First-principles data

Compound	Symmetry	Case	Method	Remark	Result	experiment
Rh2IrPd	R-3m	-	r2SCAN	-	field gradient Vzz (Ir) 4.50 ×10²¹ V/m²; field gradient's asymmetry (Ir) 0.00; quadrupole coupling size (Ir) 88.7 MHz; highest NQR line (Ir) 44.3 MHz	-
Cd4ZnTe5	R3m	-	HSE06 + spin-orbit coupling	-	undoped carriers of each sign (600 K) 3.9e+13 per cm³	-
Ca₂AuGa₅	Cmcm	-	r2SCAN	-	field gradient Vzz (Au) 32.5 ×10²¹ V/m²; field gradient's asymmetry (Au) 0.08; quadrupole coupling size (Au) 429 MHz; highest NQR line (Au) 215 MHz	-
AgCuHgSnS₄	I4̄	-	GW (G₀W₀@HSE06)	-	calculated least direct gap 0.97 eV	-
CaPd₂PtB	P4mm	-	r2SCAN	-	field gradient Vzz (Pt) -22.5 ×10²¹ V/m²; field gradient's asymmetry (Pt) 0.00	-
Cu/CdTe(001) interface	-	-	r2SCAN with HSE06 band edges	this method failed a lab check: a barrier's change between two contacts on one III–V crystal; this method failed a lab check: a barrier's change between two nitrides or other such compounds on Si or Ge	electron barrier 0.27 eV; hole barrier 0.97 eV	Cu on CdTe: Schottky barrier for electrons 0.82 eV (300 K, n-type, highest reported value), Schottky barrier for holes 0.95 eV
Zn(0001)–TiSi(210) (FeB type) interface	-	-	r2SCAN+rVV10	-	work of adhesion (at most twice the metal's surface energy) 1.51 J/m²	-
ZrIr₂Si₂	I4/mmm	-	r2SCAN	-	field gradient Vzz (Ir) 5.80 ×10²¹ V/m²; field gradient's asymmetry (Ir) 0.00	-
beta-GaSe	P63/mmc	electrons	HSE06 + spin-orbit coupling	-	highest power factor over relaxation time (300 K) 24 ×10¹⁰ W/(m K² s)	-
Ni₁₅IrZn₄	P4/mmm	-	r2SCAN	-	field gradient Vzz (Ir) -2.90 ×10²¹ V/m²; field gradient's asymmetry (Ir) 0.00; quadrupole coupling size (Ir) 57.3 MHz; highest NQR line (Ir) 28.6 MHz	-
Ba2TcO4	I4/mmm	-	r2SCAN + spin-orbit coupling	-	magnetic anisotropy constant 0.043 MJ/m³; magnetic anisotropy energy 0.029 meV per magnetic atom	-
Nb₃CrMn₂	P4/mmm	-	r2SCAN	-	energy above hull 93 meV/atom	-
C₈H₂₀AuClN₄O₂	C2/c	197Au Mössbauer parameters	r2SCAN+rVV10	-	quadrupole splitting (Au) -10.60 mm/s; field gradient Vzz (Au) -99.9 ×10²¹ V/m²; field gradient's asymmetry (Au) 0.05	-
RbHgPaCl₆	P3̄1c	-	r2SCAN+rVV10	-	quadrupole coupling size (Hg) 22.1 MHz; highest NQR line (Hg) 11.0 MHz	-
Mn2(SO4)3	R-3	at 600 K	r2SCAN+U	-	median free path (heat carriers) 13 nm; median lifetime (heat carriers) 3.7 ps	-
Bi₃InS₆	R3m	-	HSE06 + spin-orbit coupling	-	undoped conductivity over relaxation time (c, 600 K) 0.00044 ×10¹⁸ per Ω m s; undoped conductivity over relaxation time (c, 900 K) 0.0076 ×10¹⁸ per Ω m s	-
HfCrAs	P6̄2m	-	r2SCAN + spin-orbit coupling	-	magnetic anisotropy constant -0.24 MJ/m³; magnetic anisotropy energy -0.074 meV per magnetic atom	-
BaAu₂Al₂	C2/c	-	r2SCAN	-	quadrupole coupling size (Au) 469 MHz; highest NQR line (Au) 244 MHz	-
FeAu₅	C2/m	-	r2SCAN + spin-orbit coupling	-	magnetic anisotropy constant 0.53 MJ/m³; magnetic anisotropy energy 0.34 meV per magnetic atom	-
CaMg14MnO16	Pmmm	-	r2SCAN	-	magnon bandwidth 16 meV; slowest magnon speed 0.29 km/s	-
TaRh₂Au	P4/mmm	-	r2SCAN	-	field gradient Vzz (Au) -7.32 ×10²¹ V/m²; field gradient's asymmetry (Au) 0.00; quadrupole coupling size (Au) 96.9 MHz; highest NQR line (Au) 48.4 MHz	-
GeSiS3	P21/c	electrons	HSE06 + spin-orbit coupling	-	Seebeck coefficient at 600 K (doping 1e+21 per cm³) -43 μV/K	-
CaAgHgCl₅	C2/c	-	r2SCAN+rVV10	-	field gradient Vzz (Hg) -32.2 ×10²¹ V/m²; field gradient's asymmetry (Hg) 0.39; quadrupole coupling size (Hg) 301 MHz; highest NQR line (Hg) 154 MHz	-
Ba₃PdAu	C2/m	-	r2SCAN	-	quadrupole coupling size (Au) 82.1 MHz; highest NQR line (Au) 41.4 MHz	-